First-principles data

compound, symmetry, system, method, remark, result
Rh, Fm3̄m, "(111) cleavage with Se replacing Rh atoms at the fracture plane, 4.0 Se per nm² or 1 per 4 primitive cells of the plane, neutral cell, cut between atomic planes 2.19 Å apart, with Se in the crystal before cleaving", DFT-r2SCAN, r2SCAN probably overstates the clean faces' magnetism, partial charge on selenium from Bader analysis 0.01 e; shortest Se-Rh interatomic distance 2.472 angstrom; elongation along the sheet normal 0.10 angstrom
Ru, P6₃/mmc, "(0001) cleavage with Se replacing Ru atoms at the fracture plane, 3.95 Se per nm² or 1 per 4 primitive cells of the plane, neutral cell, cut between atomic planes 2.13 Å apart, with Se in the crystal before cleaving", DFT-r2SCAN, -, partial charge on selenium from Bader analysis -0.18 e; shortest Se-Ru interatomic distance 2.472 angstrom; elongation along the sheet normal 0.04 angstrom